{"compound": "kesterite-type Cu2ZnSiTe4", "method": "DFT-r2SCAN", "electronic permittivity by r2SCAN": 11.01}
{"compound": "Ag2ZnSnSeS3", "space_group": "#8", "method": "DFT-r2SCAN", "electronic permittivity by r2SCAN": 7.41}
{"compound": "Cd3(BO3)(PO4)", "space_group": "#33", "method": "DFT-r2SCAN", "electronic permittivity by r2SCAN": 3.30}
{"compound": "magnesium aluminum oxide (MgAl10O16)", "space_group": "#160", "method": "DFT-r2SCAN", "electronic permittivity by r2SCAN": 2.96}
{"compound": "NaNb3O8 (sodium triniobate)", "space_group": "#11", "method": "DFT-r2SCAN", "electronic permittivity by r2SCAN": 3.29}
{"compound": "zirconium titanium oxide (ZrTi2O6)", "space_group": "#1", "method": "DFT-r2SCAN", "electronic permittivity by r2SCAN": 5.91}
{"compound": "alpha-gallium germanium telluride", "method": "DFT-r2SCAN", "electronic permittivity by r2SCAN": 10.28}
{"compound": "indium aluminum selenide (InAlSe3)", "space_group": "#169", "method": "DFT-r2SCAN", "electronic permittivity by r2SCAN": 5.99}
{"compound": "As2O3 (diarsenic trioxide)", "space_group": "#4", "method": "DFT-r2SCAN", "electronic permittivity by r2SCAN": 3.71}
{"compound": "chalcopyrite MgSnAs2", "space_group": "#122", "method": "DFT-r2SCAN", "electronic permittivity by r2SCAN": 9.91}
{"compound": "ordered GeTe0.5Se0.5", "space_group": "#166", "method": "DFT-r2SCAN", "electronic permittivity by r2SCAN": 65.11}
{"compound": "chalcopyrite BeSnP2", "method": "DFT-r2SCAN", "electronic permittivity by r2SCAN": 9.80}
{"compound": "lutetium copper tungsten oxide (LuCuW2O8)", "space_group": "#13", "method": "DFT-r2SCAN", "electronic permittivity by r2SCAN": 6.43}
{"compound": "rubidium aluminum hydride (RbAlH2)", "space_group": "#63", "method": "DFT-r2SCAN", "electronic permittivity by r2SCAN": 4.98}
{"compound": "barium yttrium copper telluride (BaYCuTe3)", "space_group": "#63", "method": "DFT-r2SCAN", "electronic permittivity by r2SCAN": 8.12}
{"compound": "potassium lutetium copper sulfide (KLu2CuS4)", "space_group": "#63", "method": "DFT-r2SCAN", "electronic permittivity by r2SCAN": 5.88}
{"compound": "SrGa2As2", "space_group": "P2/m", "method": "DFT-r2SCAN", "electronic permittivity by r2SCAN": 11.58}
{"compound": "sodium mercury selenide (Na2Hg2Se3)", "space_group": "#15", "method": "DFT-r2SCAN", "electronic permittivity by r2SCAN": 7.09}
{"compound": "barium terbium silver sulfide (BaTbAgS3)", "space_group": "#12", "method": "DFT-r2SCAN", "electronic permittivity by r2SCAN": 6.04}
{"compound": "cubic perovskite barium tin oxide", "method": "DFT-r2SCAN", "electronic permittivity by r2SCAN": 4.31, "observed": "electronic permittivity 3.39 (single crystal, 298 K, melt-grown, ellipsometry)"}
{"compound": "Sb2Si3O9", "space_group": "#176", "method": "DFT-r2SCAN", "electronic permittivity by r2SCAN": 3.21}
{"compound": "lithium lanthanum oxide (LiLaO2)", "space_group": "#14", "method": "DFT-r2SCAN", "electronic permittivity by r2SCAN": 4.14}
{"compound": "barium tin oxide (Ba2Sn3O8)", "space_group": "#12", "method": "DFT-r2SCAN", "electronic permittivity by r2SCAN": 3.52}
{"compound": "CdAl4As3PSe", "space_group": "#160", "method": "DFT-r2SCAN", "electronic permittivity by r2SCAN": 7.75}